DFT-PBEsol gives orthorhombic Ti7CoCu8 in Pmm2 (under uniaxial strain of -1.5% in the [001] direction) a volume of 13 Å³/atom.

PET-OMat-S (machine-learned potential) predicts that monoclinic Co3RuAg6Cu6 in Pm (under uniaxial strain of -0.5% in the [100] direction) has a volume of 14 Å³/atom.

DFT-PBEsol gives LaVS4 in I41/a a volume of 23 Å³/atom.

DFT-r2SCAN gives monoclinic In3AlP2Sb2 in Pm a volume of 29 Å³/atom.